Computed values

BeAl2O4 (beryllium aluminate) (Imma, no. 74) by r²SCAN => modulus of elasticity in shear 156 GPa, Young's modulus E 379 GPa; vs experimental value: BeAl2O4 (Pnma): Young's modulus 446 GPa; BeAl2O4 (olivine, Pnma): shear modulus 158.58 GPa (298 K, Hill average from single-crystal constants, ultrasonic pulse)
Zn21NiIn2Te24 (Pm, no. 6) by r²SCAN => modulus of elasticity in shear 24 GPa, Young's modulus E 62 GPa
Zr3Re10N20 (Pnnm, no. 58) by r²SCAN => modulus of elasticity in shear 137 GPa, Young's modulus E 344 GPa
BaW24Al4Ge2B24 (P-42m, no. 111) by r²SCAN => modulus of elasticity in shear 128 GPa, Young's modulus E 315 GPa
BaHf2N3 (P-3m1) by r²SCAN => modulus of elasticity in shear 120 GPa, Young's modulus E 291 GPa
Ni3InGeS2 (R-3m, no. 166) by r²SCAN => modulus of elasticity in shear 45 GPa, Young's modulus E 115 GPa
WMn2Zn (Fm-3m, no. 225) by PBEsol => modulus of elasticity in shear 100 GPa, Young's modulus E 265 GPa
YThSi2 (Pmma, no. 51) by r²SCAN => modulus of elasticity in shear 54 GPa, Young's modulus E 136 GPa
CdZn2Sn3N6 (Pna21, no. 33) by r2SCAN+rVV10 => modulus of elasticity in shear 62 GPa, Young's modulus E 163 GPa
K2Pt8Ge (Amm2, no. 38) by PBEsol => modulus of elasticity in shear 49 GPa, Young's modulus E 133 GPa
U4V2O13(SeO4)4 (P-1, no. 2) by r2SCAN+D4 => modulus of elasticity in shear 19 GPa, Young's modulus E 45 GPa
HfMo7 (C2/m, no. 12) by r²SCAN => modulus of elasticity in shear 106 GPa, Young's modulus E 278 GPa
Zr27O11 (P321, no. 150) by r²SCAN => modulus of elasticity in shear 67 GPa, Young's modulus E 176 GPa
GdSn22NbO48 (Cmm2, no. 35) by r²SCAN => modulus of elasticity in shear 95 GPa, Young's modulus E 247 GPa
claudetite arsenic trioxide (P21/c, no. 14) by r²SCAN => modulus of elasticity in shear 10 GPa, Young's modulus E 25 GPa; vs experimental value: As2O3 (amorphous): shear modulus 4.5 GPa, Young's modulus 11.9 GPa
CuNiW4O11Te2 (I-4m2, no. 119) by r²SCAN => modulus of elasticity in shear 68 GPa, Young's modulus E 175 GPa
KTi9NbGa26O5 (I4mm, no. 107) by r²SCAN => modulus of elasticity in shear 82 GPa, Young's modulus E 201 GPa
CsRb3Ba4Zr4Nb4O24 (P-43m, no. 215) by r²SCAN => modulus of elasticity in shear 92 GPa, Young's modulus E 229 GPa
Zn2Ge2As3P (C2, no. 5) by r²SCAN => modulus of elasticity in shear 47 GPa, Young's modulus E 115 GPa
BaLuYSn2Se (Amm2, no. 38) by r2SCAN+rVV10 => modulus of elasticity in shear 35 GPa, Young's modulus E 88 GPa
BaGaTh6N4 (P4/mmm, no. 123) by r²SCAN => modulus of elasticity in shear 41 GPa, Young's modulus E 107 GPa
Cu(N2)(AsF6) (P212121, no. 19) by r2SCAN+rVV10 => modulus of elasticity in shear 6 GPa, Young's modulus E 16 GPa
La5O4Se2F2 (R-3m, no. 166) by r²SCAN => modulus of elasticity in shear 48 GPa, Young's modulus E 123 GPa
PtSbTe (P213, no. 198) by r²SCAN => modulus of elasticity in shear 44 GPa, Young's modulus E 114 GPa
Sr3Lu4O9 (R32, no. 155) by r²SCAN => modulus of elasticity in shear 57 GPa, Young's modulus E 150 GPa
AgZn2AlTe4 (P-42m) by r2SCAN+rVV10 => modulus of elasticity in shear 20 GPa, Young's modulus E 53 GPa
IrPtSi (F-43m) by r²SCAN => modulus of elasticity in shear 101 GPa, Young's modulus E 267 GPa
HoCu4Ag (F-43m) by r²SCAN => modulus of elasticity in shear 44 GPa, Young's modulus E 117 GPa
Li2V4O11 (P-1, no. 2) by r2SCAN+U+rVV10 => modulus of elasticity in shear 12 GPa, Young's modulus E 31 GPa
Cs2LiPO4 (F-43m, no. 216) by r²SCAN => modulus of elasticity in shear 24 GPa, Young's modulus E 62 GPa
Li4Ca3Si2N6 (C2/m, no. 12) by r2SCAN+rVV10 => modulus of elasticity in shear 87 GPa, Young's modulus E 204 GPa
ZrPt5Si (P4/mmm, no. 123) by r²SCAN => modulus of elasticity in shear 88 GPa, Young's modulus E 235 GPa